{"compound": "VCr2Mn3", "space_group": "P4/mmm", "method": "PBEsol", "V/N [Å^3/atom]": 11}
{"compound": "Ti2HgCl4", "space_group": "C2/m", "system": "Br substituting for Cl (site 2 of 2), 25% Br", "method": "HSE06+D3", "theoretical maximum bandgap in the neighbourhood of the Fermi energy [eV]": 0.734, "theoretical energy separation between the highest filled and lowest empty states [eV]": 0.734}
{"compound": "orthorhombic ZrCoSi(0 0 1) slab", "space_group": "Pnma", "system": "film 7.0 angstroms in thickness", "method": "HSE06", "theoretical bandgap energy [eV]": 0.0}
{"compound": "Sc2FeRh5B2", "space_group": "P4/mbm", "method": "PBEsol", "average DOS within approximately ±0.4 eV of the Fermi level [states/eV per atom]": 0.474, "spin polarization ratio near the Fermi energy [%]": -18.48, "maximum local spin moment [μB]": 3.192}
{"compound": "CrSeI", "space_group": "P21/m", "system": "sheet, 1 layer", "method": "r2SCAN", "E_vac − E_VBM [eV]": 5.6}
{"compound": "orthorhombic ZrPt4Hg3Au", "space_group": "Fmm2", "method": "WC", "average DOS within approximately ±0.4 eV of the Fermi level [states/eV per atom]": 0.545}
{"compound": "rhombohedral Sc2IrPt3", "space_group": "R-3m", "method": "LDA", "average DOS within approximately ±0.4 eV of the Fermi level [states/eV per atom]": 0.854}
{"compound": "orthorhombic silver tricyanomethanide", "space_group": "Ima2", "method": "r2SCAN+D3(BJ)", "theoretical maximum bandgap in the neighbourhood of the Fermi energy [eV]": 3.709, "theoretical energy separation between the highest filled and lowest empty states [eV]": 3.709}